Calculated properties

r2SCAN run on reduced-density amorphous InGaZnO4 (ρ = 4.75 g cm⁻³), O atom (neighbours Ga at 1.81 Å (which has 4 O), Zn at 1.98 Å (4 O), In at 2.14 Å (5 O); 3.23 Å from the defect) at an O vacancy holding one H (charge -1; as H on metal; the missing O was bonded to 2 In and 1 Ga; nearest metals Ga at 1.6 Å, In at 2.3 Å, Ga at 3.3 Å, In at 3.6 Å and In at 3.7 Å) (remark: such values missed their lab check; a learned potential made the glass; metals trap two of the electrons, and in HSE06 such forms are almost never as stable as charge +1; the sign means little, as η is near 1) finished: ¹⁷O quadrupole coupling constant (C_Q) = 4.77 MHz, electric-field-gradient (EFG) asymmetry η = 0.94
r2SCAN run on monoclinic hafnium oxide, interstitial hydrogen atom paired with an yttrium atom occupying a hafnium lattice site, charge 0, C1 symmetry, local vibrational mode: the 2nd highest of 2, a bend or wag of H across its bond to O finished: harmonic isotopic shift on replacing ¹⁶O with ¹⁸O at a site 0.98 Å from the defect's H = -3.3 cm⁻¹
r2SCAN+rVV10 run on otherwise hydrogen-covered silicon (110) surface, reaction SiH4(g) → SiH3* + H* (dissociative adsorption) at two top atoms that surface each other across a trough (bare Si and bare Si), 1.25 nm² supercell (remark: not checked against measurements) finished: ΔE_ads before reaction (negative if bound) = -0.18 eV, overall reaction energy, from the separated reactants to the product = -2.36 eV
HSE06 ΔSCF on r2SCAN+rVV10 geometries run on TMS-functionalized α-cristobalite SiO2(101) with 2.4 O-TMS and 2.4 OH per nm², C atom (in a molecule with no bond to the surface; bonded to H and 2 C) of intact adsorbed acetylacetone (enol), surface concentration Γ = 0.61 nm⁻² (remark: its lab check passed, but had no case like this; one of several forms of this termination; at best metastable, as a reacted form is lower) finished: C 1s BE (vs. E_vac of the adsorbate-free surface, one-point calibration to experiment) = 289.83 eV
harmonic transition-state theory on RPBE//rev-vdW-DF2 run on reaction Ru(tmm)(CO)3* → Ru(CH2C(CH)CH2)(CO)3* + H* on Ru(0001) precovered with 3.1 tmm per nm², 1.59 nm² cell, tmm: trimethylenemethane (remark: may be too fast, as any rise to the separated fragments isn't counted; the reactant is unbound in this method, so this means little) finished: log₁₀ of the forward rate constant k_f (s⁻¹) at 200 °C = -25.0, log₁₀ of the forward rate constant k_f (s⁻¹) at 300 °C = -18.8, log₁₀ of the forward rate constant k_f (s⁻¹) at 400 °C = -14.5
r2SCAN+rVV10 run on RuCp2 adsorbed on bare wurtzite ZnO(10-10), adsorbed as the whole molecule, 0.75 per square nanometre (remark: not checked against measurements) finished: binding energy to the surface (negative if bound) = -1.10 eV